{"compound": "interstitial Si near the interface of SiO2 on Si3N4", "system": "2.4 Å into the amorphous Si3N4 from interface 1, bonded to 2 N + 1 O + 1 Si at charge +2, bonded to 2 N + 1 Si at charge -2", "method": "HISS", "remark": "one site in one model; includes a wider rearrangement of the stack; the same calculation in HSE06 missed its lab check", "transition level above valence band of amorphous Si3N4 (+2/+1) [eV]": 1.23}